Computed values

| Compound | Space group | System | Functional | Remark | Result | expt. |
|---|---|---|---|---|---|---|
| TiHfO$_4$ | Pmn2$_1$ | shear strain of +2.25% between the [001] and [010] directions | LDA | - | mean electron mass 0.95 m_e | - |
| Cu$_3$Pt | Pm$\bar{3}$m | - | rev-vdW-DF2 | - | density of states within about 0.2 eV of the Fermi level 0.432 states/eV per atom; mean Fermi velocity 5.990 10⁵ m/s; shear modulus (Hill average) 56.21 GPa; Young's modulus (Hill average) 152.0 GPa; elastic constant C11 211.8 GPa; elastic constant C12 151.5 GPa | - |
| anti-CdCl2-type Cs$_2$O | - | (0001)-plane biaxial strain: -3.6%, cell clamped out of plane | PBEsol | - | mean distance to the nearest neighbour 2.779 Å; shortest distance from Cs to its first shell of neighbours 2.779 Å; longest distance from Cs to its first shell of neighbours 2.779 Å | - |
| B2 CoTi | Pm-3m | - | PBE | - | net moment 0.4 μB/atom | - |
| Ca6MgTl | R-3m | -1.5% biaxial strain in the (0001) plane | rev-vdW-DF2 | - | density of states within about 0.2 eV of the Fermi level 0.790 states/eV per atom | - |
| Y$_2$GaInN$_4$ | P$\bar{4}$2m | - | PBE | - | bulk modulus 119 GPa | - |
| SnPbS$_2$ | P2$_1$/c | - | HSE06@PBE | - | calculated smallest direct gap 1.398 eV | - |
| Al$_3$PAs$_2$ | P3m1 | - | WC | - | bulk modulus 77 GPa | - |
| Zr$_2$Hf$_3$S$_{10}$ | P$\bar{3}$m1 | - | vdW-DF | doubtful: it includes the strain energy of another functional's geometry | energy of formation -1.9 eV/atom | - |
| In2GaYN4 | Pm | +1% uniaxial strain along [001] | PBEsol | - | volume 15 Å³/atom | - |
| Sn$_3$Ge$_5$C$_2$ | Imm2 | (001) biaxial strain, ε = -1.5% | PBE | - | longest distance from Ge to its first shell of neighbours 2.625 Å; strain normal to the (001) plane 1.324 % | - |
| GaN | Fm$\bar{3}$m | constrained to the AlN lattice | HSE06 | - | calculated band gap 3.0 eV | unstrained GaN (phase not stated): band gap = 3.4 eV (direct, approximate) |
| WMoS4 | P-3m1 | - | rev-vdW-DF2 | - | volume 18 Å³/atom | - |
| LuRh$_2$Mn | Fm$\bar{3}$m | - | PBEsol | - | density 11.51 g/cm³; mean distance to the nearest neighbour 2.733 Å; lattice constant a 6.311 Å; mean distance from the Lu site to its 8 nearest neighbours 2.733 Å | - |
| orthorhombic perovskite NbKO$_3$ | - | -1% axial strain in the [100] direction | PBE | - | lattice constant a 3.944 Å; lattice constant b 5.814 Å; lattice constant c 5.853 Å; density 4.453 g/cm³; mean distance to the nearest neighbour 2.068 Å; shortest distance from O to its first shell of neighbours 1.867 Å | NbKO3 (perovskite, Amm2): a = 4.007 Å (on the paper's own axes); unstrained NbKO3 (Amm2): density = 4.59 g/cm³ (298 K) |
| VZrSi$_2$ | Cmmm | - | PET-OMat-S (machine-learned potential) | without LO-TO splitting | top optical phonon 371 cm-1 | - |